Simulation summary

## SnS2 in I-42d, (110) surface
r2SCAN+rVV10 results
surface energy: 0.5 J/m2

## hexagonal ZnNi2Mg3Ac3 in P-62m, (10-10) surface, ISPIN = 1
PBEsol results
work function: 2.7 eV